Computed values

ZnPtF6 (P-31c) by r2SCAN meta-GGA → one-dimensional rms displacement of Zn atoms at 298 K 0.089 Å, one-dimensional rms displacement of Pt atoms at 298 K 0.075 Å, one-dimensional rms displacement of F atoms at 298 K 0.109 Å
H-LaBO3 (P21/m) by r2SCAN meta-GGA → one-dimensional rms displacement of La atoms at 298 K 0.076 Å, one-dimensional rms displacement of B atoms at 298 K 0.081 Å, one-dimensional rms displacement of O atoms at 298 K 0.105 Å
Ba2Cu2NiF12 (P-1) by r²SCAN+U → one-dimensional rms displacement of Ba atoms at 298 K 0.101 Å, one-dimensional rms displacement of Cu atoms at 298 K 0.081 Å, one-dimensional rms displacement of Ni atoms at 298 K 0.081 Å, one-dimensional rms displacement of F atoms at 298 K 0.111 Å
Cd2ZnSe2S (No. 36) by r²SCAN+rVV10 → one-dimensional rms displacement of Cd atoms at 298 K 0.137 Å, one-dimensional rms displacement of Zn atoms at 298 K 0.122 Å, one-dimensional rms displacement of Se atoms at 298 K 0.118 Å, one-dimensional rms displacement of S atoms at 298 K 0.111 Å
K4CdP2 (No. 166) by r²SCAN+rVV10 → one-dimensional rms displacement of K atoms at 298 K 0.176 Å, one-dimensional rms displacement of Cd atoms at 298 K 0.145 Å, one-dimensional rms displacement of P atoms at 298 K 0.145 Å
NaPr2(SO4)2F3 (No. 15) by r2SCAN meta-GGA → one-dimensional rms displacement of Na atoms at 298 K 0.135 Å, one-dimensional rms displacement of Pr atoms at 298 K 0.071 Å, one-dimensional rms displacement of S atoms at 298 K 0.072 Å, one-dimensional rms displacement of O atoms at 298 K 0.104 Å, one-dimensional rms displacement of F atoms at 298 K 0.102 Å
BaIn2O4 (No. 62) by r2SCAN meta-GGA → one-dimensional rms displacement of Ba atoms at 298 K 0.075 Å, one-dimensional rms displacement of In atoms at 298 K 0.066 Å, one-dimensional rms displacement of O atoms at 298 K 0.079 Å
LaYCu2O2S2 (No. 99) by r2SCAN meta-GGA → one-dimensional rms displacement of La atoms at 298 K 0.074 Å, one-dimensional rms displacement of Y atoms at 298 K 0.077 Å, one-dimensional rms displacement of Cu atoms at 298 K 0.145 Å, one-dimensional rms displacement of O atoms at 298 K 0.081 Å, one-dimensional rms displacement of S atoms at 298 K 0.097 Å
stillwellite-type PrGeBO5 (No. 144) by r2SCAN meta-GGA → one-dimensional rms displacement of Pr atoms at 298 K 0.069 Å, one-dimensional rms displacement of Ge atoms at 298 K 0.063 Å, one-dimensional rms displacement of B atoms at 298 K 0.068 Å, one-dimensional rms displacement of O atoms at 298 K 0.088 Å
Zr4Pt2N (No. 227) by r2SCAN meta-GGA → one-dimensional rms displacement of Zr atoms at 298 K 0.071 Å, one-dimensional rms displacement of Pt atoms at 298 K 0.085 Å, one-dimensional rms displacement of N atoms at 298 K 0.071 Å
Co3O2F4 (No. 14) by r²SCAN+U → one-dimensional rms displacement of Co atoms at 298 K 0.070 Å, one-dimensional rms displacement of O atoms at 298 K 0.084 Å, one-dimensional rms displacement of F atoms at 298 K 0.093 Å
ε-copper(I) antimonide by r2SCAN meta-GGA → one-dimensional rms displacement of Cu atoms at 298 K 0.124 Å, one-dimensional rms displacement of Sb atoms at 298 K 0.095 Å